formula; symmetry; system; method; remark; result
Cd3BeSe4; P-43m; interstitial P; r2SCAN+rVV10; -; "binding energy for single-P insertion -2.59 eV; relaxation volume of one P interstitial 23.2 Å³; change in total magnetic moment of the cell on adding one P atom 1 μ_B"
Mn-Fe compound Mn2Fe7; P-3m1, No. 164; P interstitial (P_i); DFT-r2SCAN; -; "binding energy for single-P insertion -0.15 eV; relaxation volume of one P interstitial 12.9 Å³; change in total magnetic moment of the cell on adding one P atom -0.35 μ_B"
Sc3SbTe2; Immm, No. 71; P interstitial (P_i); r2SCAN+rVV10; -; "binding energy for single-P insertion -1.29 eV; relaxation volume of one P interstitial 31.4 Å³; change in total magnetic moment of the cell on adding one P atom 0.00 μ_B"
Hf2Ti3N4; P-3m1; interstitial P; DFT-r2SCAN; -; "binding energy for single-P insertion 0.10 eV; relaxation volume of one P interstitial 14.9 Å³; change in total magnetic moment of the cell on adding one P atom 0.00 μ_B"
Ruddlesden-Popper Ba2ZrO4; -; P interstitial (P_i); DFT-r2SCAN; with one O atom pushed out of its site; "binding energy for single-P insertion -3.03 eV; relaxation volume of one P interstitial 24.7 Å³"
MnP-type IrSi; Pnma; interstitial P; DFT-r2SCAN; with one Si atom pushed out of its site, with the framework broken; binding energy for single-P insertion -1.41 eV
scandium germanide Sc11Ge10; I4/mmm, No. 139; P interstitial (P_i); DFT-r2SCAN; -; "binding energy for single-P insertion 0.55 eV; relaxation volume of one P interstitial 20.0 Å³; change in total magnetic moment of the cell on adding one P atom 0.96 μ_B"
Hf12TiN7; R-3; interstitial P; DFT-r2SCAN; -; "binding energy for single-P insertion 1.33 eV; relaxation volume of one P interstitial 15.0 Å³; change in total magnetic moment of the cell on adding one P atom 0.00 μ_B"
V5SiC2; I4/mcm, No. 140; P interstitial (P_i); DFT-r2SCAN; with one Si atom pushed out of its site, with the framework broken; binding energy for single-P insertion -2.49 eV
Ta-Ru compound TaRu7; P-6m2, No. 187; P interstitial (P_i); DFT-r2SCAN; -; "binding energy for single-P insertion -1.33 eV; relaxation volume of one P interstitial 17.5 Å³; change in total magnetic moment of the cell on adding one P atom 0.00 μ_B"
tantalum niobium carbide Ta2Nb3C4; C2/m, No. 12; P interstitial (P_i); DFT-r2SCAN; -; "binding energy for single-P insertion -0.94 eV; relaxation volume of one P interstitial 15.6 Å³; change in total magnetic moment of the cell on adding one P atom 0.00 μ_B"
Co-Ga-Al compound CoGa2Al6; P-62m, No. 189; P interstitial (P_i); DFT-r2SCAN; with the framework broken; binding energy for single-P insertion 0.38 eV